Calculated properties

an O vacancy near the interface of amorphous Al2O3 on monolayer MoS2, 6.2 Å into the amorphous Al2O3 from interface 1, total charge 0, reaction: the O vacancy + H2 → 2 H on its cations by RPBE (remark: one path at one site in one model; may include a change elsewhere in the stack; the H2 is bound to the site; not checked against measurements) → energy of the initial state relative to the neutral site alone and H2 in the gas 1.18 eV, energy of the final state relative to the neutral site alone and H2 in the gas -1.31 eV
a regular Si-O bond near the interface of SiO2 on the polar faces of GaN, 1.4 Å into the amorphous SiO2 from interface 2, the N face, (000-1), of GaN against SiO2, total charge 0, reaction: Si-O + H2 → Si-H + H-O by r²SCAN (remark: one path at one site in one model; the bonds that change differ from those named; may include a change elsewhere in the stack; not checked against measurements) → energy of the initial state relative to the neutral site alone and H2 in the gas -0.01 eV, energy of the transition state relative to the neutral site alone and H2 in the gas 3.00 eV, energy of the final state relative to the neutral site alone and H2 in the gas 1.72 eV
unbroken Si-O bond near the Al2O3-on-4H-SiC(0001) interface, 0.0 Å into the amorphous Al2O3 from interface 1, the Si face, (0001), of 4H-SiC against Al2O3, total charge 0, reaction: Si-O + H2 → Si-H + H-O by r²SCAN (remark: one path at one site in one model; not checked against measurements) → energy of the initial state relative to the neutral site alone and H2 in the gas 0.59 eV, energy of the transition state relative to the neutral site alone and H2 in the gas 3.03 eV, energy of the final state relative to the neutral site alone and H2 in the gas 1.84 eV
near-interface regular Zr–O bond, a-ZrO2 on a-Al2O3, 1.3 Å into the amorphous ZrO2 from interface 1, total charge 0, reaction: Zr-O + H2 → Zr-H + H-O by r²SCAN (remark: one path at one site in one model; not checked against measurements) → energy of the initial state relative to the neutral site alone and H2 in the gas 1.14 eV, energy of the transition state relative to the neutral site alone and H2 in the gas 1.52 eV, energy of the final state relative to the neutral site alone and H2 in the gas 0.76 eV